Calculated properties

[r²SCAN] Ir5Mo4Ge [P21/c, No. 14]: average volume per atom = 14.9 A^3/atom
[r2SCAN+rVV10] Y2MgZrSe6 [P2/c], no spin: calculated density = 4.79 g/cm^3, energy of cohesion = 5.10 eV/atom
[r2SCAN+rVV10] Ba2HfNbTe6 [P-1]: average volume per atom = 33.9 A^3/atom
[r2SCAN+rVV10] Al2Ga3Cu3P2Se6 [I-43m, No. 217]: average volume per atom = 21.1 A^3/atom
[r²SCAN] Zn3Ti2Si [P4mm, No. 99]: magnetic moment = 0.00 μB per atom
[r²SCAN] CuGe2O5 [Pmma, No. 51]: calculated minimum direct energy gap = 0.79 eV
[r²SCAN] GaRh4NiFe6 [P4/mmm, No. 123]: magnetic moment = 1.84 μB per atom
[r²SCAN] BiAu3CaF2 [P21/c, No. 14]: formation energy = -1.76 eV/atom
[r²SCAN] WMn4N5 (1 2 0) [I-4, No. 82]: WF = 4.45 eV
[r²SCAN] Rh2BaSiS6 [P1, No. 1]: calculated density = 4.27 g/cm^3, energy above the convex hull of competing phases = 72 meV per atom, energy of cohesion = 4.56 eV/atom
[r²SCAN] CaYMnZrO6 [Cc]: average volume per atom = 12.1 A^3/atom
[r2SCAN+rVV10] Sc(AsF6)F2 [C2/m]: calculated density = 2.81 g/cm^3, energy above the convex hull of competing phases = -2 meV per atom, energy of cohesion = 4.50 eV/atom
[r²SCAN] SiAs4O12 [Cmmm, No. 65]: magnetic moment = 0.00 μB per atom
[r2SCAN+rVV10] RhFeLa2Te6 [C2/m, No. 12]: average volume per atom = 28.8 A^3/atom
[PBEsol+DMFT at 600 K with a fixed double counting] TiLaN2 [P4/nmm, No. 129], double counting: fixed, bands: pbesol, kelvin: 600: spectral weight on magnetic ions normalised to the total at the poorer edge of the DMFT energy gap, assigned 0 if there is no gap or a broad band sets it = 0.00 %
[r2SCAN+rVV10] HgCs4S2 [R-3m, No. 166]: calculated electronic band gap = 2.52 eV
[r2SCAN+U] VCu3O5 [P2/m, No. 10]: average volume per atom = 10.4 A^3/atom
[r2SCAN+rVV10] IrSbTe4 [P-1, No. 2]: average volume per atom = 28.1 A^3/atom
[r2SCAN+rVV10] GaInSbSe [P-3m1, No. 164], orbitals: Ga In Sb Se: area-normalized exfoliation energy = 16.5 meV Å⁻², proportion of gallium s states at the top of the valence band of a free-standing single layer = 0.00 %, proportion of gallium p states at the top of the valence band of a free-standing single layer = 17 %, proportion of indium s states at the top of the valence band of a free-standing single layer = 0.00 %, proportion of indium p states at the top of the valence band of a free-standing single layer = 1 %, proportion of antimony s states at the top of the valence band of a free-standing single layer = 0.00 %
[r2SCAN+rVV10] CuLi3Te2 [P-4m2, No. 115]: bulk modulus K = 37 GPa
[r²SCAN] Al2Mn3MoGe2 [P-4m2, No. 115]: formation energy = -0.14 eV/atom
[r²SCAN] Ba2Ge2Bi [P21/c, No. 14]: formation energy = -0.79 eV/atom
[r2SCAN+rVV10] CuY3As2O2 [Amm2, No. 38]: calculated electronic band gap = 0.00 eV
[r²SCAN] Ti2GeSi [Pmc21, No. 26]: elastic shear modulus = 92 GPa, modulus of elasticity = 228 GPa
[r²SCAN] TiCrSe2 [P-3m1, No. 164]: magnetic moment = 0.00 μB per atom
[r²SCAN] AlNi2Co7 [P2/m, No. 10]: average volume per atom = 11.1 A^3/atom
[r2SCAN+rVV10] B3AsP2 [Imm2, No. 44]: bulk modulus K = 162 GPa
[r²SCAN] RuTaAs [Pnma, No. 62]: calculated density = 13.03 g/cm^3, energy above the convex hull of competing phases = 84 meV per atom, energy of cohesion = 6.15 eV/atom, electronic DOS g(EF) = 0.22 per eV per atom
[r²SCAN] indium(III) oxide [P42/nmc, No. 137]: formation energy = -1.68 eV/atom [measured: In2O3 (Ia-3): formation enthalpy = -221.3 kcal/mol (298 K)]
[r2SCAN+U] V8Fe11O30 [P-1, No. 2]: formation energy = -2.02 eV/atom
[r²SCAN] Ta5ZrC2 [C2/m, No. 12]: calculated density = 13.64 g/cm^3, energy above the convex hull of competing phases = 51 meV per atom, energy of cohesion = 8.07 eV/atom, electronic DOS g(EF) = 0.46 per eV per atom
[r²SCAN] AlMn3 [Pm-3m, No. 221]: average volume per atom = 14.0 A^3/atom